Computed values

When the Hf5Bi4(001) surface (space group I4/m, No. 87) (7.6 Å thick) is calculated with r2SCAN+D3(BJ), the computed band gap is 0.00 eV.

We ran HSE06 on a Nb-for-Cu substitution in CaCuO2 (space group P4/mmm, No. 123) (on 1 of 8 sublattice sites) and found that its density of states within about 0.4 eV of the Fermi level is 0.113 states/eV per atom.